{"formula": "α-cristobalite SiO2(101) slab terminated by 4.9 single Si–OH groups per nm² of surface", "case": "etch step (*NH)2(*O)SiF + HF(g) + HF(g) → (*NH)2SiF2 + *OH + HF(g) (HF breaking the Si-O back bond, with a second HF as the proton's relay; NH in place of two of the site's O neighbours), computational cell spanning 1.63 nm² in the surface plane", "xc": "HSE06-D3(BJ)//r2SCAN+rVV10 with a CCSD(T) cluster correction", "remark": "r2SCAN+rVV10 missed its lab check on barriers; a higher saddle may lie on the way; the saddle covers only a later part of the step", "activation energy from the adsorbed state [eV]": 2.26, "energy of the transition state with respect to the infinitely separated reactants [eV]": 0.98}
{"formula": "a-In-Ga-O (cation ratio In:Ga = 2:1)", "case": "O atom (bonded to 2 In and 1 Ga; 3.78 Å from the defect) at interstitial H (charge -1; as a hydroxyl; nearest metals In at 2.6 Å, In at 2.6 Å, Ga at 2.8 Å, Ga at 2.9 Å and In at 2.9 Å)", "xc": "r2SCAN meta-GGA", "remark": "such values missed their lab check; a learned potential made the glass; it may ionize in a larger cell; metals trap two of the electrons, and in HSE06 such forms are almost never as stable as charge +1; includes a lasting rearrangement of the glass", "NQCC C_Q for ¹⁷O [MHz]": 5.12, "EFG asymmetry parameter η": 0.45}
{"formula": "bare (0001)-oriented β-Si3N4 surface", "case": "surface Si atom (bonded to 3 N, and to C of the adsorbate; 0.2 Å below the adsorbate-free surface's top heavy atom) beside intact adsorbed RuCp2, θ = 0.67 nm⁻²", "xc": "r2SCAN ΔSCF on r2SCAN+rVV10 geometries", "remark": "its lab check passed, but had no case like this; the surface is metastable, as it has a lower form; partly dissociated, with a bond stretched by over 18%", "Si 2p3/2 relative binding energy (substrate line set to zero) [eV]": -0.77, "initial-state term of ΔEB(Si 2p3/2) relative to the substrate line [eV]": -0.62, "final-state relaxation term in BE(Si 2p3/2) − BE(substrate Si 2p3/2) [eV]": -0.15}
{"formula": "the gas-phase protolysis TaCp(CO)4 + CH3OH → Ta(CH3O)(CO)4 + CpH", "xc": "ωB97X-D3(BJ)", "length of the newly formed Ta–O bond in the first product [Å]": 1.90, "Mayer bond order of the new Ta-O bond in the first product": 1.12, "Ta Hirshfeld charge (first product) [e]": 0.37, "H-C distance (new bond, second product) [Å]": 1.11, "Mayer bond index for the H-C bond formed in the second product": 0.92}
{"formula": "dissociation of TaCl5* into TaCl4* and Cl* on the Al-terminated Al3Ta(110) surface precovered with 17.2 Al atoms/nm²", "case": "1.4 nm² of surface per periodic cell", "xc": "harmonic transition-state theory on RPBE//rev-vdW-DF2", "remark": "an adsorbed state may be short-lived; no saddle was found on the path; may be too fast, as any rise to the separated fragments isn't counted; the reactant is unbound in this method, so this means little", "log10 of the rate constant of the forward reaction in s⁻¹ at 200 °C": 8.9, "log10 of the rate constant of the forward reaction in s⁻¹ at 300 °C": 9.7, "log10 of the rate constant of the forward reaction in s⁻¹ at 400 °C": 10.3}
{"formula": "2H-MoS2", "sg": "P6_3/mmc", "case": "N–Ta defect pair (NS–TaMo), 2H polytype, at the measured lattice, charge -1, Cs symmetry, local vibrational mode: the highest of 3, mainly a stretch of Ta-N", "xc": "r2SCAN meta-GGA", "harmonic frequency [cm⁻¹]": 606, "harmonic wavenumber after ¹⁴N → ¹⁵N isotopic substitution at the defect N atom [cm⁻¹]": 588}
{"formula": "an O vacancy near the interface of amorphous SiO2 on β-Ga2O3(-201)", "case": "3.0 Å into the amorphous SiO2 from interface 1, at a site bonded to 2 Si", "xc": "HSE06 hybrid DFT", "remark": "one site in one model; not converged with the cell's size; this method missed its lab check; includes rebonding", "ΔQ = (Σ mi ΔR_i²)^½ between charge states +2 and 0 [amu^½ Å]": 19.4}
{"formula": "AlN(10-10) passivated by one OH on each outermost Al and one H on each outermost N, with 6.5 HCl per nm² adsorbed", "case": "simulation cell with a 0.93 nm² cross-section parallel to the surface", "xc": "r2SCAN+rVV10", "remark": "a rebuilt layer, which a real surface needn't reach; the starting surface has a lower form", "avg. Bader partial charge, surface Al carrying 1 added Cl, after modification [e]": 2.52}
{"formula": "reaction cyclo[CCHCHCHCH]* → CHCHCHCHC* on Si-terminated HfSi(210) (axes b < c < a)", "xc": "RPBE//rev-vdW-DF2", "remark": "not checked against measurements", "ΔrE for separately adsorbed species [eV]": 0.52}
{"formula": "layer of atomic F on the Si-terminated hexagonal MoSi2(10-11) surface", "case": "F areal density 9.8 atoms nm⁻²", "xc": "BEEF-vdW on rescaled rev-vdW-DF2 geometries", "remark": "the same calculation in rev-vdW-DF2 missed its lab check on pure metals; metastable, as a structure with a displaced host atom lies lower", "average binding energy per F with μ_F = E(HF, g) − ½ E(H2, g), negative if exothermic [eV]": -1.17}
{"formula": "substitutional Si on the Sn site in freestanding SnO monolayer", "xc": "HSE06 hybrid DFT", "remark": "the same atoms are lower as another defect; such sites, shapes and spins missed their lab check", "total spin moment, charge state -2 [μB]": 0.0, "nearest-neighbor distance of the Si atom (to O) in the -2 charge state [Å]": 1.60, "Bader partial charge on the Si atom, cell charge -2 [e]": 3.28}
{"formula": "amorphous In-Ga-Zn-O (In:Ga:Zn = 10:1:1)", "case": "In atom (bonded to 6 O at 2.08 to 2.26 Å), pristine, quenched model 5", "xc": "r2SCAN meta-GGA", "remark": "such values missed their lab check, which had only other elements; a learned potential made the glass", "QCC C_Q for In-115 [MHz]": -185, "EFG asymmetry parameter η": 0.45}
{"formula": "rutile GeO2", "sg": "P42/mnm", "case": "Si on Ge's site next to a vacancy of Ge, charge -2, spin 1, about C1 symmetry, nucleus: O with 2 Ge at 1.90 to 1.91 Å, with the most spin", "xc": "r2SCAN on HSE06 geometries", "remark": "in a test radical the isotropic part was over 25% off the all-electron value", "¹⁷O isotropic hyperfine coupling constant [MHz]": -51.3, "¹⁷O dipolar hyperfine coupling T (A∥ = a_iso + 2T) [MHz]": -61.1}
{"formula": "cubic AlAs", "case": "Be–H defect pair (Be_Al–H_i), charge state 0, C_3v symmetry", "xc": "HSE06 at r2SCAN's lattice", "H–As bond length at the defect (64-site supercell, single k-point) [Å]": 1.526, "Be–H bond length at the defect (64-site supercell, single k-point) [Å]": 1.778}
{"formula": "hydrogen interstitial (H_i) in a-In-Ga-Zn-O with In:Ga:Zn = 1:1:2", "case": "structure 4, 162 atoms per cell, EF = EC, μ = ½E(H2)", "xc": "HSE06 hybrid DFT", "remark": "a learned potential made the glass; the activation energy is too high, to judge by measurements", "combined formation (lowest) and long-range migration energy, E_f + Eb, in the +1 charge state [eV]": 0.15}
{"formula": "reaction CoH(tmeda)Cl* → Co(tmeda)Cl* + H* on Co(0001)", "case": "tmeda: tetramethylethylenediamine", "xc": "harmonic transition-state theory on r2SCAN+rVV10//rev-vdW-DF2", "remark": "the same calculation in rev-vdW-DF2 missed its lab check on barriers; only an estimate, as no saddle converged", "log10 of the rate constant of the forward reaction in s⁻¹ at 200 °C": 7.6, "log10 of the rate constant of the forward reaction in s⁻¹ at 300 °C": 8.5, "log10 of the rate constant of the forward reaction in s⁻¹ at 400 °C": 9.1}
{"formula": "clean Re(0001)", "case": "ordered monolayer of the amine C6H7N (R-NH2 → RNH2*, R = phenyl), 4.36 molecules per square nanometre, with 2 in the computational cell", "xc": "BEEF-vdW on rev-vdW-DF2 geometries", "remark": "this kind of calculation missed its lab check; such changes were mostly too negative; not every molecule is bonded to the surface", "ΔWF upon coating [eV]": -1.72}
{"formula": "gas-phase conversion of Ti(NH2)F3 to Ti(NH2)2F2 via protonolysis by NH3 with release of HF", "xc": "r2SCAN-D4//ωB97X-D3(BJ)", "remark": "the same calculation in ωB97M-V missed its lab check on transition metals' reaction enthalpies", "H(products) − H(reactants) at 298 K [kJ/mol]": 105.2}
{"formula": "reactant complex of the gas-phase abstraction W((CH3)3CN)2(N(CH3)2)2 + OH → W((CH3)3CN)2(CH3NCH2)(N(CH3)2) + H2O", "case": "doublet state", "xc": "ωB97X-D3(BJ)", "r_C–H (bond cleaved in the reaction) [Å]": 1.11, "C–H Mayer BO (bond cleaved in the reaction)": 0.91, "oxygen–hydrogen distance for the bond that the reaction forms [Å]": 2.80, "Mayer bond index of the O-H bond that the reaction creates": 0.00}
{"formula": "•In≡P2O dangling bond with an added F, near the Al2O3/InP(001) interface with In termination", "case": "distance into InP from interface 1: 0.4 Å (upper cation-terminated (001) face of InP, Al2O3 overlayer)", "xc": "HSE06 hybrid DFT", "remark": "one site in one model; the site was built around H, so may be tight; a lower structure may be missing; the passivant also bonds to other atoms; not checked against measurements", "detachment energy of fluorine as a free atom, with the charge state staying at 0 [eV]": 5.07, "F removal energy referenced to the free atom at EF = Ev + Eg of InP (positive if bound) [eV]": 5.07}
{"formula": "Ni_S in free-standing monolayer 1T-HfS2", "xc": "r2SCAN+rVV10", "remark": "not checked against measurements", "charge-neutral formation energy with chemical potentials from fcc Ni and α-S [eV]": 4.29}
{"formula": "RuF5 on Al/Ru-terminated RuAl(110)", "xc": "optB88-vdW//rev-vdW-DF2", "remark": "the same calculation in rev-vdW-DF2 missed its lab check on binding energies", "harmonic ΔG_ads at 200 °C, 10 Pa [eV]": -4.26, "harmonic ΔG_ads at 300 °C, 10 Pa [eV]": -3.98, "harmonic ΔG_ads at 400 °C, 10 Pa [eV]": -3.70}
{"formula": "Ru", "sg": "P6_3/mmc", "case": "ordered alloy with Hf substituting for 1 of 16 Ru atoms, neutral Ru15Hf supercell, space group P-6m2, uniaxial tension along [0001], all other stress components relaxed", "xc": "r2SCAN meta-GGA", "remark": "run without spin, though a magnetic state lies lower at the highest stress", "spacing of the Ru-Ru neighbours stretched most by the load at 0% strain in tension [Å]": 2.666, "spacing of the Ru-Ru neighbours stretched most by the load at 1% strain in tension [Å]": 2.683, "spacing of the Ru-Ru neighbours stretched most by the load at 2.5% strain in tension [Å]": 2.710, "spacing of the Ru-Ru neighbours stretched most by the load at 5% strain in tension [Å]": 2.758, "spacing of the Ru-Ru neighbours stretched most by the load at 7.5% strain in tension [Å]": 2.813, "spacing of the Ru-Ru neighbours stretched most by the load at 10% strain in tension [Å]": 2.921}
{"formula": "t-phase Hf0.5Zr0.5O2 (space group P42/nmc) with 6.25 cation% Y and 6.25 cation% P", "case": "relaxed lattice parameters and positions (zero stress), one Hf14Zr14Y2P2O64 SQS, no configurational averaging", "xc": "r2SCAN meta-GGA", "remark": "the same calculation in r2SCAN+rVV10 missed its lab check; the tetragonal cell is distorted, and is tetragonal only on average", "E − E_Pca2_1 [meV per formula unit]": -97.5}